Within r²SCAN, NbZrTa2Ge2 (I4mm, #107) is found to have a lowest zone-centre optic mode frequency (negative when imaginary) of 103.2 cm^-1.